Simulation summary

When the gas-phase reaction Ti(NMe2)4 + H2S → Ti(NMe2)3(SH) + HNMe2 is calculated with transition-state theory on PBE0-D3(BJ) (remark: not checked against measurements; the barrier from the reactants' complex may be much higher), the base-10 logarithm of the per-molecule reaction rate in s⁻¹ at 200 °C and p(co-reactant) = 100 Pa is 3.2, the base-10 logarithm of the per-molecule reaction rate in s⁻¹ at 300 °C and p(co-reactant) = 100 Pa is 3.1 and the base-10 logarithm of the per-molecule reaction rate in s⁻¹ at 400 °C and p(co-reactant) = 100 Pa is 3.0.
We ran HSE06 on r²SCAN+rVV10 geometries on a substrate-free cubic CeO₂ film (Fm-3m fluorite phase, (110) orientation, 7 cation layers) (bare) (remark: this method missed its lab check; the k-mesh can miss a band edge) and found that its IP (bulk VBM, average of both sides) is 6.11 eV.